Calculated properties

1. ruthenium diffusion along the Σ5 (210)[001] symmetric tilt grain boundary in fcc copper: PBEsol (remark: the same calculation in r2SCAN missed its lab check) segregation energy from its most stable site in bulk Cu (negative if bound) -0.07 eV